O-decorated Σ13(431)/[-111] STGB in bcc-Mo, interstitial, 3.95 solute atoms per nm² / LAK + Landauer transport (remark: the same calculation in r2SCAN missed its lab check on pure metals' clean boundaries; may not be converged) / RA_doped − RA_clean 0.14 fΩ m² / areal resistance 1.00 fΩ m² / ⟨R⟩, average electron reflection probability 53.3 % / area-normalized Landauer conductance 0.5316 ×10¹⁵ S/m²